Crystal	Case	Theory	Remark	Result
wurtzite Al0.67Sc0.33N(0001) thin-film capacitor with its top and bottom Al(111) electrodes shorted together	8 cation planes thick, ordered alloy with zigzag chains of the rarer cation, fcc Al strained to fit the film, abrupt single-domain model, polarized from bottom to top, with one N vacancy in the outermost layer at the bottom interface, one per 55 Å², neutral cell	LDA on r2SCAN+rVV10 geometries	not checked against measurements; an electrode reconstructed	formation energy of a vacancy with respect to N2 at 0 K, without correction 3.65 eV
shorted thin-film capacitor of wurtzite-structured AlN(0001) with O-terminated IrO2(101) as top and bottom electrodes	8 cation planes thick, rutile IrO2 strained to fit the film, single domain, polarized from bottom to top, with one N vacancy in the outermost layer at the top interface, one per 50 Å², neutral cell	PBEsol with a finer k-mesh on r2SCAN+rVV10 geometries	not checked against measurements; an electrode reconstructed	formation energy of a vacancy with respect to N2 at 0 K, without correction 3.19 eV
ferroelectric o-phase (Pca21) ZrO2 (111) layer between two grounded Ru (0001) contacts	6 cation planes thick, hcp Ru strained to fit the film, abrupt single-domain model, polarization counted from cubic fluorite, polarized from bottom to top, with one O vacancy just under cation plane 2 from the bottom (by its place in the cubic fluorite), on a site that is fourfold in the bulk, one per 46 Å², neutral cell	PBEsol with a finer k-mesh on r2SCAN+rVV10 geometries	not checked against measurements; includes a local reversal of the film's polarization; the defect may be spread over several sites	formation energy of a vacancy with respect to O2 at 0 K, without correction 4.99 eV